{"formula": "MnAsSe4", "sg": "P-1, No. 2", "xc": "r2SCAN+rVV10", "total magnetic moment per atom [Bohr magnetons per atom]": 0.40}
{"formula": "FrOsF6", "sg": "R-3m", "case": "+2% biaxial strain in the (10-10) plane, other dimensions held", "xc": "DFT-r2SCAN", "total magnetic moment per atom [Bohr magnetons per atom]": 0.38}